Computed values

trigonal bismuth palladium telluride (Bi2Pd2Te5) (space group P-3m1, No. 164) was studied in r²SCAN, where its magnetic moment equals 0.00 Bohr magnetons per atom.
Within HSE06, orthorhombic barium lead gallium oxide (BaPbGa4O8) (space group Imm2, No. 44) is found to have a magnetic moment of 0.00 Bohr magnetons per atom.
monoclinic copper manganese indium selenide (CuMnInSe2) (space group Cm, No. 8) was studied in r²SCAN, where its magnetic moment equals 0.00 Bohr magnetons per atom.
Within r2SCAN+rVV10, rhombohedral rubidium gallium bromide (RbGaBr3) (space group R-3, No. 148) is found to have a magnetic moment of 0.00 Bohr magnetons per atom.
Within r²SCAN, PoCl4 (space group I41/amd) is found to have a magnetic moment of 0.00 Bohr magnetons per atom.
GaTiO3I (space group R-3) was studied in r²SCAN, where its magnetic moment equals 0.00 Bohr magnetons per atom.
Within r²SCAN, orthorhombic RbAl3P6O20 (space group C2221, No. 20) is found to have a magnetic moment of 0.00 Bohr magnetons per atom.
Within GGA-PBEsol, tetragonal lead thorium telluride (PbThTe) (space group I4/mmm, No. 139) is found to have a magnetic moment of 0.00 Bohr magnetons per atom.
orthorhombic osmium ditelluride (space group Pnnm, No. 58) was studied in r²SCAN, where its magnetic moment equals 0.00 Bohr magnetons per atom.
Within r²SCAN, cubic Hf3ZrCN3 (space group Pm-3m, No. 221) is found to have a magnetic moment of 0.00 Bohr magnetons per atom.
triclinic barium beryllium chloride (BaBe2Cl6) (space group P-1, No. 2) was studied in r2SCAN+rVV10, where its magnetic moment equals 0.00 Bohr magnetons per atom.
tetragonal CaCu4Sn2 intermetallic (space group I4/mcm, No. 140) was studied in r²SCAN, where its magnetic moment equals 0.00 Bohr magnetons per atom.
Within r2SCAN+U, monoclinic europium copper cobalt oxide (Eu2CuCoO6) (space group C2/m, No. 12) is found to have a magnetic moment of 1.40 Bohr magnetons per atom.
Within r2SCAN+rVV10, monoclinic RhTeCl (space group C2/m, No. 12) is found to have a magnetic moment of 0.00 Bohr magnetons per atom.
Within r2SCAN+rVV10, monoclinic sodium lithium zinc chloride (NaLiZnCl4) (space group Pc, No. 7) is found to have a magnetic moment of 0.00 Bohr magnetons per atom.
tetragonal sodium azide (space group P4/mbm, No. 127) was studied in r²SCAN, where its magnetic moment equals 0.00 Bohr magnetons per atom.
Na3SrAu (space group P4mm) was studied in r2SCAN+rVV10, where its magnetic moment equals 0.00 Bohr magnetons per atom.
Within r²SCAN, orthorhombic MgZr6CdAl2 intermetallic (space group Cmmm, No. 65) is found to have a magnetic moment of 0.00 Bohr magnetons per atom.
Within r²SCAN, monoclinic strontium zinc beryllium fluoride (Sr2ZnBeF8) (space group P21, No. 4) is found to have a magnetic moment of 0.00 Bohr magnetons per atom.
Within r²SCAN, tetragonal vanadyl phosphate (space group P4/n, No. 85) is found to have a magnetic moment of 0.00 Bohr magnetons per atom.
Within r2SCAN+rVV10, CaCl2 (space group Pbcn) is found to have a magnetic moment of 0.00 Bohr magnetons per atom.
Within r²SCAN, cubic Er3Tl intermetallic (space group Pm-3m, No. 221) (remark: 4f moments left out) is found to have a magnetic moment of 0.40 Bohr magnetons per atom.
hexagonal manganese ruthenium arsenide (MnRuAs) (space group P63/mmc, No. 194) was studied in r²SCAN, where its magnetic moment equals 1.18 Bohr magnetons per atom. Measurements on MnRuAs (Fe2P type, P-62m) find a saturation moment per atom of 1.3 μB.
Na3ZrN2 (space group P-3m1) was studied in r²SCAN (remark: the magnetic order is undecided), where its magnetic moment equals 0.01 Bohr magnetons per atom.